DFT results

| compound | theory | remark | n-type barrier height [eV] | p-type barrier height [eV] |
|---|---|---|---|---|
| P63/mmc Ru(10-11) on Fd-3m C(100) | r2SCAN+rVV10 with HSE06 band edges | this method failed a lab check: a barrier's change between two metals on one substrate | 4.37 | 0.935 |